Simulation summary

a-Ga8Ge22Sb16Se54 / r2SCAN+rVV10 (remark: a learned potential made the glass) / density: 4.884 g/cm³ / Young's modulus: 25.9 GPa / mean coordination: 2.85 / mean bond length: 2.518 Å / formation energy: -0.229 eV/atom
a-La0.48Ti0.31Nb0.21O1.865 / r2SCAN meta-GGA (remark: a learned potential made the glass) / static dielectric constant: 24.0
amorphous Si63Al37 oxynitride with 48% N / r2SCAN with HSE06's shift (remark: a learned potential made the glass) / calculated Tauc gap: 5.19 eV / refractive index at 633 nm: 1.816
a-Zn0.58Ga0.24Mg0.18O1.12 / r2SCAN+rVV10 (remark: a learned potential made the glass) / density: 5.016 g/cm³ / Young's modulus: 98.0 GPa / mean coordination of the cations: 4.28 / mean bond length: 1.963 Å / formation energy: -1.89 eV/atom
a-In0.65Zn0.25Hf0.1O1.425 / r2SCAN meta-GGA (remark: a learned potential made the glass) / static dielectric constant: 15.9
a-Ge48Sb20Te32 / r2SCAN+rVV10 (remark: a learned potential made the glass) / density: 5.646 g/cm³ / Young's modulus: 39.4 GPa / mean coordination: 3.21 / mean bond length: 2.667 Å / formation energy: 0.0976 eV/atom
amorphous Sb50As17Se24S9 / r2SCAN with HSE06's shift (remark: a learned potential made the glass; this method failed a lab check: Tauc gap, between like materials) / calculated Tauc gap: 0.563 eV
a-Al0.76Ti0.16Hf0.08O1.62 / r2SCAN+rVV10 (remark: a learned potential made the glass) / density: 3.972 g/cm³ / Young's modulus: 148 GPa / mean coordination of the cations: 4.94 / mean bond length: 1.867 Å / formation energy: -3.27 eV/atom
a-Si0.54Mg0.46OxNy (N/(N+O) = 0.27) / r2SCAN+rVV10 (remark: a learned potential made the glass) / density: 2.863 g/cm³ / Young's modulus: 126 GPa / mean coordination of the cations: 4.39 / mean bond length: 1.870 Å / formation energy: -2.45 eV/atom
amorphous In42Sn40W18 oxide / r2SCAN+rVV10 (remark: a learned potential made the glass) / density: 6.708 g/cm³ / Young's modulus: 102 GPa / mean coordination of the cations: 5.67 / mean bond length: 2.067 Å / formation energy: -1.88 eV/atom
a-Ge50S39Sn11 / r2SCAN with HSE06's shift (remark: a learned potential made the glass) / refractive index at 1550 nm: 3.859
amorphous Sb40Se47S13 / r2SCAN meta-GGA (remark: a learned potential made the glass) / static dielectric constant: 29.0
a-Sb57Te43 / r2SCAN with HSE06's shift (remark: a learned potential made the glass) / refractive index at 1550 nm: 5.646
a-Ge8S83Se9 / r2SCAN meta-GGA (remark: a learned potential made the glass) / static dielectric constant: 5.13
Mo59Ta41 metallic glass / r2SCAN meta-GGA (remark: a learned potential made the glass) / density: 12.70 g/cm³ / mean coordination: 12.8 / mean bond length: 2.936 Å / formation energy: 0.224 eV/atom
amorphous La56Hf44 oxynitride with 13% N / r2SCAN meta-GGA (remark: a learned potential made the glass) / static dielectric constant: 24.3